Calculated properties

rigid-ion Morse (force field) predicts that rutile germania (+1% equibiaxial strain in (001)) has a strain energy of 2.826 meV/atom and an average in-plane stress (σ_xx + σ_yy)/2 (tensile > 0) of 4.701 GPa.

TPSS predicts that LiTaN2 [No. 166] (remark: doubtful: it includes the strain energy of another functional's geometry) has a formation energy per atom of -0.86 eV per atom.

RPBE+D3 predicts that ordered ZnS0.5Te0.5 [No. 156] (shear strain of +3.38% between the [1-100] and [11-20] directions) has a hole effective mass (harmonic mean over directions) of 0.251 m₀.

RPBE predicts that 6H-zinc sulphide (starting from P63mc structure 2) has a calculated minimum direct band gap of 2.298 eV. In the lab, ZnS (P63mc) shows a band gap of 3.84 eV (6H).

MACE-MPA-0 (machine-learned potential) predicts that YBaCuRuO5 [No. 99] (remark: without LO-TO splitting) has a highest phonon wavenumber at q = 0 (without LO–TO splitting) of 536 cm-1.

DFT-LDA predicts that an isolated sheet of ordered GaSe0.5S0.5 (-0.5% in-plane biaxial strain) has a conduction-band effective mass of 0.45 m₀.

DFT (PBEsol) gives ordered Cd0.5Hg0.5S0.5Te0.5 [No. 156] (-1% equibiaxial strain in (0001)) (remark: without LO-TO splitting) a highest phonon wavenumber at q = 0 (without LO–TO splitting) of 259 cm-1.

DFT (PBEsol) gives Sc5C3N [No. 186] (pressure: 6 GPa) a volume change of -4.350 %.